Q: What does PBE give for neutral Zr_Ti in ZrTi₂N₃ in No. 164 (24-atom host supercell)?
A: The density of states N(E) averaged over approximately EF ± 0.4 eV is 0.379 states/eV per atom.

Q: What does SCAN give for neutral v_Ti in TiVCu₃In₃ in No. 99 (32-atom host supercell)?
A: The density of states N(E) averaged over approximately EF ± 0.4 eV is 0.595 states/eV per atom, the spin polarization P close to the Fermi level is 7.90 %, the total spin moment ms of the cell is 7.801 Bohr magnetons and the largest local magnetic moment (spin contribution) is 2.285 Bohr magnetons.

Q: What does rev-vdW-DF2 give for ZrN in P63/mmc (under +1.5% of biaxial strain in the (0001) plane)?
A: The density of states N(E) averaged over approximately EF ± 0.4 eV is 0.250 states/eV per atom.

Task: estimate the PBEsol result for Mn₃FePt₅Ni₇ in No. 3.
Answer: density of states N(E) averaged over approximately EF ± 0.4 eV 0.868 states/eV per atom, spin polarization P close to the Fermi level 2.26 %, largest local magnetic moment (spin contribution) 3.367 Bohr magnetons and energy of mixing ΔE_mix (reference states: Fe₄Pt₅Ni₇ and Mn₄Pt₅Ni₇, both in space group Cmm2) -6.362 meV atom⁻¹